When the (100) surface of Nb2AsP (space group Imm2) (5.1 Å film) is calculated with revPBE, the vacuum work function is 4.4 eV.
We ran rSCAN on a slab cut parallel to the (001) plane of quicklime (about 14 Å thick, with Sr for the outermost Ca) and found that its valence band maximum below the vacuum level is 3.1 eV.
When nitrogen at a substitutional site in hexagonal-diamond germanium (space group P6$_3$/mmc) (under -2% of biaxial strain in the (0001) plane, 25% N) is calculated with DFT-LDA (remark: doubtful), the cell spin magnetic moment is 0.003 Bohr magnetons and the maximum spin magnetic moment on a single atom is 0.001 Bohr magnetons.
When ZnMgSe$_2$ (space group P3m1) is calculated with HSEsol, the calculated max. energy gap near E$_F$ is 2.481 eV and the calculated HOMO-LUMO gap is 2.481 eV.